{"formula": "Hg(C₅H₇O₂)(H₂O)⁺ (aq)", "case": "linear, singlet, ligand bound by 1 C; ligand, in any protonation state: acetylacetonate", "xc": "B3LYP-D4/C-PCM with no outer waters", "r(Hg–C_lig) [angstrom]": 2.103, "r(Hg–O_water) [angstrom]": 2.157}